r2SCAN meta-GGA gives the substitutional-interstitial As-H pair (As on the Si site) in orthorhombic NiSi (nickel silicide) in Pnma (MnP structure type, 96 lattice sites, pair separation 5.14 Å, no common host nearest neighbours, H with 3 Ni and 2 Si nearest neighbours) a change in the relaxation volume on pairing of 0.1 Å³, a largest displacement of a host atom of 0.14 Å, a Bader charge of As of -0.12 e, a shortest As-Ni distance of 2.29 Å, a displacement of As off the lattice site of 0.02 Å and a Bader charge of H of -0.28 e.
r2SCAN meta-GGA gives the O_Ir–S_Ir defect pair, with both O and S off-center, in cubic Ir in Fm3̄m (108-atom supercell, d(O–S) = 3.86 Å, site separation 3.85 Å, no common host neighbours, O coordinated by 3 Ir, S by 4 Ir) a change in the relaxation volume on pairing of 0.9 Å³, a largest displacement of a host atom of 0.10 Å, a Bader charge of O of -0.79 e, a shortest O-Ir distance of 2.01 Å, a displacement of O off the lattice site of 1.10 Å and a Bader charge of S of -0.20 e.